The etch step (*Si)2(*SiF)SiF + HF(g) → (*Si)(*SiF)SiF2 + *SiH (HF breaking the Si-Si back bond) on Si(100)-(2×1), with one F on each dimer atom (1.18 nm² cell) was studied in RPBE//r2SCAN+rVV10 (remark: not checked against measurements), where its adsorption energy before reaction (negative if bound) equals -0.01 eV and its reaction energy (from the separated reactants to the product) equals -0.23 eV. Within r2SCAN+rVV10, the etch step (*O)SiF3 + PF5(g) → *OPF4 + SiF4(g) (PF5 breaking the last Si-O back bond; once the site has reacted with 1 HF) on α-quartz SiO2(0001) with 9.7 geminal silanols per nm² (1.44 nm² cell) (remark: not checked against measurements) is found to have an adsorption energy before reaction (negative if bound) of -0.34 eV and a reaction energy (from the separated reactants to the separated products, at the best site found) of 0.16 eV.